| Formula | Case | Theory | Remark | Result |
|---|---|---|---|---|
| otherwise Cl-passivated Ge(001)-(2×1) surface | band of the Ge-Si stretch of SiH3 bonded to Ge (one mode per cell) at the reacting site after the step SiH4(g) → SiH3* + H* (at the two atoms of one dimer (bare Ge and bare Ge)), 2.6 nm² supercell | rev-vdW-DF2 | the product may have lower forms | harmonic wavenumber 327 cm-1 |
| tetragonal (P42/nmc) Hf0.5Zr0.5O2 co-doped with 3.12 at.% Ca and 3.12 at.% W (cation basis) | zero pressure, one Hf15Zr15CaWO64 SQS | LDA | not checked against measurements | shortest edge of the pseudocubic cell 5.022 Å; middle edge of the pseudocubic cell 5.033 Å; longest edge of the pseudocubic cell 5.112 Å |
| Ta substituting for Al at the Σ11 (113)[1-10] symmetric tilt grain boundary of L1₂ Al3Sc | solute coverage of 0.9 nm⁻² | r2SCAN | - | shortest Ta-Al distance 2.86 Å; shortest Ta-Sc distance 2.93 Å; Bader charge of the Ta solute -0.64 e; expansion normal to the boundary, relative to the clean one 0.04 Å |
| 2 H added to a regular As-As bond near the interface of Al2O3 on the As-terminated (001) face of In0.5Ga0.5As | In0.5Ga0.5As side of interface 2 with Al2O3 (lower In0.5Ga0.5As(001) face, As-terminated), distance 1.2 Å | HSE06 | one site in one model; a lower state of another sort isn't counted; not checked against measurements | binding energy (positive if bound) relative to 2 free H atoms (charge 0 before and after) 5.01 eV; binding energy (positive if bound) relative to 2 free H atoms (Fermi level at the VBM of In0.5Ga0.5As) 5.01 eV; binding energy (positive if bound) relative to 2 free H atoms (Fermi level at mid-gap of In0.5Ga0.5As) 5.01 eV; binding energy (positive if bound) relative to 2 free H atoms (Fermi level at the CBM of In0.5Ga0.5As) 5.01 eV |
| c-boron nitride | substitutional Pt on the B site, μ_i = μ_i(pure element) for every species | r2SCAN with HSE06 band edges | not converged with the cell's size; not checked against measurements | formation energy with Fermi level in mid gap 13.32 eV; most stable charge with Fermi level in mid gap 0.00 e |
| amorphous In-Ga-Zn oxide (In:Ga:Zn = 5:1:6) | O atom (bonded to 4 In; 3.55 Å from the defect) at interstitial H (charge +1; as a hydroxyl; nearest metals Ga at 2.4 Å, In at 2.6 Å, Zn at 2.9 Å, In at 3.1 Å and In at 3.2 Å) | r2SCAN | such values missed their lab check; a learned potential made the glass | quadrupole coupling C_Q of ¹⁷O 3.14 MHz; field-gradient asymmetry η 0.39 |
| the reaction CH3CH(CH3)OH* → CH3CH(CH2)OH* + H* on Ir(111) precovered with 1.9 (Cp) per nm² | 1.61 nm² cell | rev-vdW-DF2 | this method missed its lab check on clean surfaces' barriers; the layer has a lower arrangement that the search missed; it binds differently on the clean surface; the clean surface's cell may differ in width | energy of the transition state less that on the clean surface, both relative to the gas 0.31 eV |
| gas-phase reaction GaH2(CF3) → GaH + CHF3 | - | transition-state theory on PBE0-D3(BJ) | not checked against measurements | log10 of the high-pressure rate constant in s⁻¹ (300 °C) -7.8 |